Computed values

crystal & symmetry & theory & remark & energy of mixing from CuO and MnO in the P42/mmc structure [meV/atom] \\
\hline
MnCuO$_2$ & #98 & RPA@r2SCAN & doubtful: the cell and its end members may not have kept one structure & -101.7 \\